{"compound": "cubic Cs2Si2Te2S3", "space_group": "P213, cubic", "method": "r2SCAN+rVV10", "modulus of elasticity in shear [GPa]": 4, "Young's modulus E [GPa]": 10}